Relaxed structures from a DFT study of the reaction Ti(NMe2)4 → Ti(NMe2)3* + NMe2* (dissociative adsorption) on bare InAs(110)

They can include metastable forms and reference structures, such as a clean host or a free molecule. Learned potentials proposed many of the starting structures, and made any amorphous part.

A slab (As30C8H24In30N4Ti), relaxed in r2SCAN+rVV10 with the first 24 atoms held:
97
Lattice="12.9027 0 0 0 12.1648 0 0 0 27.5" pbc="T T F"
As 2.15 1.718 6.001
As 6.451 1.719 6
As 10.752 1.718 6.001
As 2.151 7.801 6
As 6.451 7.801 6
As 10.752 7.801 6
In 0 0.429 6.723
In 4.301 0.43 6.723
In 8.601 0.43 6.723
In 0 6.512 6.723
In 4.301 6.512 6.723
In 8.602 6.512 6.723
In 2.15 3.001 8.326
In 6.451 3 8.326
In 10.753 3.001 8.326
In 2.151 9.083 8.326
In 6.451 9.083 8.326
In 10.752 9.083 8.326
As 0 4.536 8.421
As 4.301 4.535 8.42
As 8.602 4.535 8.42
As 0 10.617 8.421
As 4.301 10.618 8.421
As 8.602 10.618 8.421
As 2.146 1.52 10.548
As 10.743 1.517 10.539
In 0.006 6.111 10.544
In 4.309 6.099 10.548
As 6.457 1.526 10.552
In 8.601 6.092 10.552
As 2.16 7.648 10.563
As 10.747 7.65 10.574
As 6.46 7.652 10.578
In 4.306 12.147 10.571
In 8.595 12.12 10.614
In 12.895 12.142 10.57
As 4.301 4.499 12.64
In 10.769 3.004 12.73
As 0.007 4.545 12.654
As 8.607 4.512 12.665
As 4.316 10.605 12.726
As 12.89 10.601 12.725
In 2.142 2.999 12.753
In 6.463 2.979 12.775
In 2.152 9.089 12.807
In 6.485 9.086 12.836
In 10.705 9.099 12.821
As 8.597 10.689 12.837
In 4.249 6.436 14.349
In 4.315 0.439 14.396
In 0.019 0.453 14.368
In 8.591 6.453 14.38
In 12.898 6.489 14.373
In 8.654 0.413 14.724
As 2.162 1.737 15.088
As 6.419 1.775 15.11
As 10.844 1.83 15.063
As 6.402 7.673 15.105
As 10.738 7.742 15.123
As 2.145 7.769 15.12
H 8.59 9.631 15.949
H 7.012 10.411 16.066
H 10.591 10.827 16.548
C 7.968 10.28 16.577
H 8.774 2.844 16.714
H 4.276 11.289 16.803
N 8.62 11.576 16.799
C 9.981 11.341 17.302
H 10.47 0.123 17.543
H 3.974 1.506 17.494
H 7.789 4.097 17.479
H 7.796 9.741 17.521
H 5.517 10.329 17.622
C 8.486 3.267 17.676
C 4.851 11.182 17.744
N 5.555 0.233 18.07
Ti 7.442 0.46 18.148
H 9.392 3.686 18.138
H 9.958 10.71 18.197
C 4.627 1.312 18.356
N 7.877 2.271 18.53
H 4.113 10.931 18.519
H 5.16 2.235 18.581
H 3.982 1.055 19.208
H 6.829 3.657 19.727
C 7.536 2.82 19.829
N 7.891 11.73 19.773
H 9.687 0.652 19.922
H 6.183 10.532 19.985
H 8.425 3.205 20.347
H 7.07 2.062 20.462
C 7.097 10.782 20.522
C 9.109 12.077 20.478
H 9.747 11.197 20.639
H 7.654 9.852 20.707
H 8.883 0.336 21.468
H 6.814 11.19 21.504

A slab (As30C8H24In30N4Ti), relaxed in r2SCAN+rVV10 with the first 24 atoms held:
97
Lattice="12.9027 0 0 0 12.1648 0 0 0 27.5" pbc="T T F"
As 2.15 1.718 6.001
As 6.451 1.719 6
As 10.752 1.718 6.001
As 2.151 7.801 6
As 6.451 7.801 6
As 10.752 7.801 6
In 0 0.429 6.723
In 4.301 0.43 6.723
In 8.601 0.43 6.723
In 0 6.512 6.723
In 4.301 6.512 6.723
In 8.602 6.512 6.723
In 2.15 3.001 8.326
In 6.451 3 8.326
In 10.753 3.001 8.326
In 2.151 9.083 8.326
In 6.451 9.083 8.326
In 10.752 9.083 8.326
As 0 4.536 8.421
As 4.301 4.535 8.42
As 8.602 4.535 8.42
As 0 10.617 8.421
As 4.301 10.618 8.421
As 8.602 10.618 8.421
As 2.159 1.516 10.542
As 6.446 1.514 10.537
In 4.3 6.097 10.549
In 8.598 6.101 10.547
In 12.899 6.11 10.544
As 10.758 1.522 10.553
As 2.154 7.654 10.576
As 6.445 7.653 10.577
As 10.747 7.652 10.567
In 0.006 12.141 10.573
In 4.304 12.116 10.616
In 8.601 12.142 10.572
As 8.601 4.491 12.633
In 2.141 2.997 12.736
As -0.001 4.54 12.653
As 4.299 4.507 12.652
As 0.015 10.618 12.742
As 8.589 10.61 12.731
In 6.438 2.967 12.751
In 10.765 3.002 12.761
In 2.195 9.106 12.821
In 6.417 9.089 12.833
In 10.755 9.098 12.81
As 4.306 10.694 12.845
In 8.658 6.43 14.337
In 8.593 0.465 14.382
In 12.89 0.472 14.394
In 4.308 6.445 14.37
In 0.002 6.484 14.369
In 4.245 0.405 14.755
As 2.074 1.847 15.086
As 6.477 1.783 15.092
As 10.738 1.752 15.108
As 2.162 7.736 15.115
As 6.501 7.658 15.092
As 10.757 7.764 15.118
H 4.221 9.579 15.941
H 5.824 10.28 16.088
H 7.748 10.514 16.253
C 4.859 10.194 16.587
H 2.281 10.789 16.628
H 9.225 11.339 16.813
N 4.262 11.519 16.805
C 8.289 10.853 17.14
H 4.199 3.31 17.269
C 2.91 11.333 17.345
H 2.434 0.128 17.547
H 4.992 9.638 17.527
H 6.553 3.759 17.621
H 8.591 9.949 17.692
H 3.46 1.889 17.997
N 7.5 11.744 17.95
Ti 5.693 0.172 18.059
C 4.236 2.645 18.143
N 5.544 2.044 18.281
H 2.948 10.751 18.273
H 7.567 2.58 18.449
C 6.579 3.038 18.449
H 9.111 0.662 18.794
H 3.968 3.234 19.032
C 8.251 0.051 19.102
H 6.446 3.595 19.388
H 6.349 9.893 19.583
H 8.628 11.374 19.7
N 5.088 11.569 19.703
H 7.623 0.662 19.759
H 3.749 0.95 20.186
C 5.604 10.33 20.248
H 4.802 9.591 20.392
C 4.14 0.022 20.603
H 3.288 11.522 20.806
H 6.073 10.492 21.231
H 4.604 0.258 21.572

A slab (As30C8H24In30N4Ti), relaxed in r2SCAN+rVV10 with the first 24 atoms held:
97
Lattice="12.9027 0 0 0 12.1648 0 0 0 27.5" pbc="T T F"
As 2.15 1.718 6.001
As 6.451 1.719 6
As 10.752 1.718 6.001
As 2.15 7.801 6
As 6.451 7.801 6
As 10.752 7.801 6
In 0 0.429 6.724
In 4.301 0.43 6.723
In 8.601 0.43 6.723
In 0 6.512 6.722
In 4.301 6.512 6.723
In 8.602 6.512 6.723
In 2.15 3.001 8.326
In 6.451 3 8.326
In 10.753 3.001 8.326
In 2.151 9.083 8.326
In 6.451 9.083 8.326
In 10.752 9.083 8.326
As 0 4.536 8.421
As 4.301 4.535 8.42
As 8.602 4.535 8.42
As 0 10.617 8.421
As 4.301 10.618 8.421
As 8.602 10.618 8.421
As 2.161 1.516 10.539
As 6.447 1.512 10.536
In 4.301 6.098 10.55
In 8.594 6.106 10.546
In 12.896 6.111 10.543
As 10.759 1.522 10.555
As 2.154 7.653 10.577
As 6.441 7.659 10.582
As 10.746 7.65 10.562
In 0.009 12.14 10.573
In 4.304 12.113 10.622
In 8.603 12.143 10.571
As 8.603 4.509 12.638
As 12.894 4.538 12.649
In 2.136 3.005 12.727
In 6.449 2.979 12.738
As 4.302 4.508 12.654
As 0.018 10.609 12.737
As 8.592 10.593 12.722
In 10.754 3 12.764
In 2.202 9.1 12.826
In 6.406 9.097 12.842
In 10.762 9.086 12.808
As 4.299 10.705 12.863
In 8.656 6.447 14.348
In 8.598 0.434 14.373
In 12.88 0.468 14.377
In 4.326 6.444 14.373
In 0.013 6.477 14.368
In 4.245 0.441 14.76
As 10.728 1.737 15.11
As 6.496 1.776 15.062
As 2.05 1.855 15.07
As 2.176 7.722 15.118
As 6.501 7.683 15.109
As 10.771 7.762 15.118
H 4.621 9.698 15.938
H 2.402 10.589 16.174
H 6.036 10.669 16.348
C 5.034 10.39 16.681
N 4.178 11.577 16.813
H 3.441 3.694 16.861
H 5.111 3.126 16.975
C 2.797 11.123 17.048
H 2.144 11.976 17.249
H 8.175 12.107 17.439
C 4.226 3.381 17.565
H 5.113 9.834 17.626
H 7.976 2.438 17.698
H 2.754 10.422 17.89
H 4.474 4.238 18.208
Ti 4.791 0.657 18.379
N 3.772 2.253 18.362
H 1.74 2.791 18.364
H 7.055 11.081 18.355
C 7.575 12.041 18.361
N 6.652 0.985 18.463
C 7.347 2.25 18.579
H 6.642 3.075 18.677
C 2.554 2.581 19.071
H 8.277 12.035 19.206
H 7.995 2.248 19.465
H 2.302 11.819 19.622
H 2.244 1.767 19.725
H 2.695 3.476 19.692
N 4.389 11.82 19.949
C 3.037 11.488 20.355
H 2.915 10.403 20.478
H 6.357 11.619 20.657
C 5.342 11.345 20.933
H 5.289 10.253 21.04
H 2.79 11.959 21.317
H 5.13 11.779 21.921

A slab (As30C8H24In30N4Ti), relaxed in r2SCAN+rVV10 with the first 24 atoms held:
97
Lattice="12.9027 0 0 0 12.1648 0 0 0 27.5" pbc="T T F"
As 2.15 1.718 6.001
As 6.451 1.719 6
As 10.752 1.718 6.001
As 2.151 7.801 6
As 6.451 7.801 6
As 10.752 7.801 6
In 0 0.429 6.723
In 4.301 0.43 6.723
In 8.601 0.43 6.723
In 0 6.512 6.723
In 4.301 6.512 6.723
In 8.602 6.512 6.723
In 2.15 3.001 8.326
In 6.451 3 8.326
In 10.753 3.001 8.326
In 2.151 9.083 8.326
In 6.451 9.083 8.326
In 10.752 9.083 8.326
As 0 4.536 8.421
As 4.301 4.535 8.42
As 8.602 4.535 8.42
As 0 10.617 8.421
As 4.301 10.618 8.421
As 8.602 10.618 8.421
As 2.165 1.522 10.535
In 8.588 6.095 10.544
As 6.445 1.535 10.569
As 10.763 1.526 10.553
In 4.299 6.088 10.556
In 12.893 6.095 10.551
As 2.148 7.639 10.57
As 6.439 7.65 10.575
As 10.744 7.639 10.559
In 0.015 12.147 10.569
In 4.306 12.124 10.612
In 8.601 12.162 10.562
In 2.146 2.969 12.747
As 0.007 4.528 12.665
As 4.28 4.529 12.694
As 8.611 4.511 12.654
As 0.03 10.616 12.723
As 8.594 10.581 12.685
In 6.432 3.029 12.77
In 10.762 2.998 12.764
In 2.213 9.1 12.806
In 6.391 9.108 12.818
In 10.782 9.096 12.789
As 4.296 10.708 12.824
In 8.663 6.522 14.285
In 8.647 0.372 14.374
In 12.891 0.446 14.395
In 0.035 6.494 14.361
In 4.323 6.492 14.398
In 4.062 0.189 14.933
As 6.404 1.558 14.977
As 10.728 1.716 15.107
As 2.034 1.85 15.095
As 6.51 7.731 15.088
As 2.172 7.774 15.126
As 10.789 7.78 15.098
H 9.5 4.388 16.122
H 7.742 4.667 16.168
H 5.849 10.397 16.424
H 4.431 9.343 16.526
C 8.636 4.521 16.794
N 4.069 11.431 16.821
C 4.896 10.257 16.942
H 3.452 3.646 17.071
H 2.221 10.379 17.103
Ti 6.791 2.542 17.394
H 8.79 5.44 17.378
H 4.773 5.75 17.418
H 2.178 12.134 17.401
C 2.8 11.238 17.488
H 8.498 0.5 17.583
H 4.171 2.108 17.557
N 8.464 3.363 17.641
C 4.119 3.176 17.805
N 5.438 3.784 17.789
H 10.506 2.951 17.927
H 5.121 10.028 17.998
H 7.393 11.326 17.951
C 5.414 5.188 18.115
H 6.414 5.618 18.072
C 7.784 0.116 18.322
C 9.593 3.127 18.51
N 6.717 1.074 18.554
H 2.959 11.051 18.563
H 3.652 3.264 18.796
H 9.408 2.259 19.142
H 5.009 5.352 19.123
H 9.768 3.995 19.16
H 5.22 11.915 19.199
H 8.348 12.086 19.244
C 5.763 0.637 19.545
H 5.036 1.424 19.745
H 6.27 0.392 20.487

A slab (As30C8H24In30N4Ti), relaxed in r2SCAN+rVV10 with the first 24 atoms held:
97
Lattice="12.9027 0 0 0 12.1648 0 0 0 27.5" pbc="T T F"
As 2.15 1.718 6.001
As 6.451 1.719 6
As 10.752 1.718 6.001
As 2.151 7.801 6
As 6.451 7.801 6
As 10.752 7.801 6
In 0 0.429 6.723
In 4.301 0.43 6.723
In 8.601 0.43 6.723
In 0 6.512 6.723
In 4.301 6.512 6.723
In 8.602 6.512 6.723
In 2.15 3.001 8.326
In 6.451 3 8.326
In 10.753 3.001 8.326
In 2.151 9.083 8.326
In 6.451 9.083 8.326
In 10.752 9.083 8.326
As 0 4.536 8.421
As 4.301 4.535 8.42
As 8.602 4.535 8.42
As 0 10.617 8.421
As 4.301 10.618 8.421
As 8.602 10.618 8.421
As 2.162 1.527 10.542
In 4.298 6.094 10.55
As 6.443 1.527 10.554
As 10.761 1.527 10.555
In 8.598 6.087 10.554
In 12.895 6.091 10.555
As 2.148 7.64 10.568
As 6.448 7.643 10.571
As 10.747 7.64 10.56
In 4.301 12.122 10.612
In 0.013 12.151 10.566
In 8.602 12.158 10.566
In 6.425 3.035 12.733
As 0.007 4.529 12.676
As 4.275 4.536 12.684
As 8.617 4.498 12.666
As 0.03 10.606 12.711
As 8.587 10.597 12.704
In 2.149 2.97 12.761
In 10.772 2.987 12.775
In 2.217 9.103 12.801
In 6.393 9.105 12.808
In 10.767 9.1 12.789
As 4.302 10.709 12.825
In 8.64 6.489 14.32
In 0.021 0.418 14.397
In 8.655 0.391 14.403
In 0.011 6.507 14.362
In 4.3 6.504 14.38
In 4.085 0.189 14.943
As 6.407 1.597 14.948
As 10.771 1.693 15.114
As 2.054 1.839 15.111
As 6.492 7.726 15.078
As 2.154 7.78 15.12
As 10.764 7.791 15.096
H 9.208 5.145 16.408
H 5.816 10.298 16.407
H 9.221 3.395 16.638
H 3.407 3.819 16.648
H 4.998 4.608 16.562
H 4.379 9.279 16.562
N 4.06 11.376 16.799
C 4.869 10.193 16.943
C 8.968 4.342 17.128
H 2.224 10.336 17.149
C 4.28 4.123 17.24
Ti 6.663 2.746 17.31
H 2.165 12.101 17.35
N 7.585 4.38 17.537
C 2.797 11.218 17.485
H 7.404 6.482 17.597
H 5.962 0.198 17.805
H 7.545 11.567 17.83
N 4.898 2.981 17.893
H 9.656 4.484 17.974
H 3.959 4.88 17.97
H 5.109 9.999 18.003
C 7.241 5.601 18.232
C 6.929 0.167 18.327
N 7.587 1.459 18.314
H 3.103 1.958 18.258
H 9.561 0.763 18.532
H 6.196 5.589 18.538
H 2.961 11.095 18.568
C 4.004 2.288 18.789
C 8.852 1.455 19.008
H 9.296 2.449 19.013
H 7.862 5.719 19.13
H 4.492 1.41 19.211
H 6.741 11.995 19.355
H 3.69 2.946 19.611
H 8.722 1.13 20.049

A slab (As30C8H24In30N4Ti), relaxed in r2SCAN+rVV10 with the first 24 atoms held:
97
Lattice="12.9027 0 0 0 12.1648 0 0 0 27.5" pbc="T T F"
As 2.15 1.718 6.001
As 6.451 1.719 6
As 10.752 1.718 6.001
As 2.151 7.801 6
As 6.451 7.801 6
As 10.752 7.801 6
In 0 0.429 6.723
In 4.301 0.43 6.723
In 8.601 0.43 6.723
In 0 6.512 6.723
In 4.301 6.512 6.723
In 8.602 6.512 6.723
In 2.15 3.001 8.326
In 6.451 3 8.326
In 10.753 3.001 8.326
In 2.151 9.083 8.326
In 6.451 9.083 8.326
In 10.752 9.083 8.326
As 0 4.536 8.421
As 4.301 4.535 8.42
As 8.602 4.535 8.42
As 0 10.617 8.421
As 4.301 10.618 8.421
As 8.602 10.618 8.421
As 2.163 1.524 10.537
As 10.76 1.523 10.548
As 6.445 1.534 10.567
In 4.299 6.092 10.554
In 8.59 6.09 10.552
In 12.896 6.095 10.55
As 2.148 7.641 10.568
As 6.443 7.648 10.573
As 10.745 7.637 10.558
In 0.014 12.147 10.569
In 4.304 12.126 10.61
In 8.599 12.156 10.566
In 2.151 2.974 12.748
As 0.009 4.53 12.664
As 4.281 4.537 12.693
As 8.612 4.506 12.666
As 0.028 10.62 12.726
As 8.592 10.579 12.692
In 6.428 3.032 12.762
In 10.768 2.998 12.753
In 2.209 9.103 12.802
In 6.387 9.106 12.816
In 10.779 9.094 12.789
As 4.294 10.706 12.819
In 8.653 6.502 14.315
In 8.65 0.377 14.381
In 0.003 0.456 14.395
In 0.024 6.496 14.36
In 4.315 6.499 14.399
In 4.056 0.163 14.945
As 6.389 1.551 14.961
As 10.737 1.725 15.095
As 2.053 1.856 15.101
As 6.501 7.735 15.091
As 2.16 7.776 15.119
As 10.781 7.787 15.098
H 9.105 3.751 16.48
H 8.533 5.439 16.49
H 5.785 10.324 16.47
H 4.389 9.269 16.694
N 3.993 11.365 16.809
C 4.845 10.222 17.018
H 2.15 10.296 17.036
C 8.675 4.536 17.113
H 4.539 3.395 17.204
H 8.76 11.477 17.239
H 2.073 12.053 17.314
Ti 6.959 2.324 17.418
C 2.704 11.167 17.433
H 7.042 11.83 17.522
H 3.493 2.063 17.701
N 7.421 4.133 17.699
H 9.421 4.811 17.872
H 6.603 6.066 17.869
C 8.051 11.981 17.919
C 4.293 2.73 18.043
H 10.448 1.027 18.088
N 8.352 1.228 18.053
H 5.093 10.099 18.088
N 5.458 1.975 18.464
C 6.814 5.183 18.487
H 2.822 10.991 18.515
C 9.633 1.478 18.669
H 9.82 2.549 18.74
H 3.904 3.354 18.86
H 5.883 4.836 18.932
H 8.106 11.463 18.886
H 4.47 0.263 19.149
H 7.485 5.501 19.297
C 5.173 1.022 19.51
H 9.666 1.053 19.681
H 6.09 0.529 19.832
H 4.729 1.523 20.38

A slab (As30C8H24In30N4Ti), relaxed in r2SCAN+rVV10 with the first 24 atoms held:
97
Lattice="12.9027 0 0 0 12.1648 0 0 0 27.5" pbc="T T F"
As 2.15 1.718 6.001
As 6.451 1.719 6
As 10.752 1.718 6.001
As 2.15 7.801 6
As 6.451 7.801 6
As 10.752 7.801 6
In 0 0.429 6.724
In 4.301 0.43 6.723
In 8.601 0.43 6.723
In 0 6.512 6.722
In 4.301 6.512 6.723
In 8.602 6.512 6.723
In 2.15 3.001 8.326
In 6.451 3 8.326
In 10.753 3.001 8.326
In 2.151 9.083 8.326
In 6.451 9.083 8.326
In 10.752 9.083 8.326
As 0 4.536 8.421
As 4.301 4.535 8.42
As 8.602 4.535 8.42
As 0 10.617 8.421
As 4.301 10.618 8.421
As 8.602 10.618 8.421
As 2.159 1.529 10.543
As 6.441 1.529 10.554
As 10.76 1.531 10.556
In 4.298 6.092 10.551
In 8.598 6.086 10.556
In 12.896 6.089 10.557
As 2.147 7.638 10.567
As 6.448 7.642 10.569
As 10.747 7.637 10.559
In 4.298 12.125 10.611
In 0.01 12.153 10.565
In 8.601 12.161 10.565
In 6.423 3.032 12.739
As 0.006 4.532 12.682
As 4.274 4.537 12.686
As 8.614 4.498 12.669
As 0.027 10.603 12.706
As 8.585 10.599 12.701
In 2.148 2.971 12.765
In 10.772 2.99 12.778
In 2.214 9.104 12.798
In 6.394 9.105 12.803
In 10.762 9.1 12.785
As 4.302 10.707 12.82
In 8.633 6.489 14.324
In 0.022 0.412 14.395
In 8.659 0.389 14.403
In 0.004 6.516 14.364
In 4.296 6.509 14.377
In 4.09 0.179 14.942
As 6.41 1.591 14.952
As 10.774 1.691 15.114
As 2.058 1.828 15.109
As 6.487 7.734 15.076
As 2.151 7.786 15.12
As 10.756 7.797 15.095
H 9.249 5.094 16.404
H 5.815 10.297 16.434
H 5.028 4.617 16.5
H 3.425 3.852 16.573
H 4.381 9.274 16.592
H 9.227 3.352 16.679
N 4.053 11.373 16.801
C 4.865 10.195 16.964
C 8.981 4.315 17.142
H 2.214 10.336 17.141
C 4.292 4.156 17.176
Ti 6.655 2.758 17.309
H 2.157 12.101 17.341
N 7.592 4.386 17.523
C 2.786 11.218 17.48
H 7.482 6.493 17.568
H 5.922 0.226 17.817
N 4.884 3.018 17.859
H 3.969 4.931 17.885
H 7.492 11.576 17.906
H 9.655 4.465 17.997
H 5.099 10.015 18.028
H 3.075 2.012 18.203
C 7.257 5.62 18.196
N 7.549 1.476 18.345
C 6.872 0.194 18.367
H 6.198 5.648 18.449
H 9.502 0.753 18.642
H 2.945 11.094 18.564
C 3.966 2.348 18.748
C 8.793 1.472 19.075
H 9.256 2.458 19.06
H 7.836 5.722 19.124
H 4.439 1.476 19.198
H 6.65 12.048 19.397
H 3.637 3.023 19.55
H 8.628 1.185 20.122
